1. dissociative (e,2e) ionization of gas-phase AlF(NH2) to NH2⁺ and neutral AlF: ωB97M-V//ωB97X-D3(BJ) (remark: not checked against measurements) thermochemical threshold energy at 0 K 13.26 eV